Within B3LYP-D4/C-PCM, the first transition state in the aqueous cleavage of the Zr-O bond of ZrF3-OSi(OH)3 (a cluster model of a silicate of Zr) by HF2⁻ (3 further explicit waters, etchant at 1 mol/L, a path on which the metal first binds the new group; at this point: Zr-F forms and H transfer) is found to have a d(Zr–O) for the bond to the leaving group of 2.010 angstrom, an abs(ν_imag) of 116 cm⁻¹, a zirconium–fluorine separation along the forming bond of 2.921 angstrom and a forming bond–leaving group bond angle of 80 deg.